Crystal; Space group; Theory; Magnetic anisotropy energy density [MJ/m³]; E_MAE [meV per magnetic atom]
hexagonal Zr2VMn3; P63/mmc, #194; r²SCAN with spin–orbit coupling; -0.48; -0.075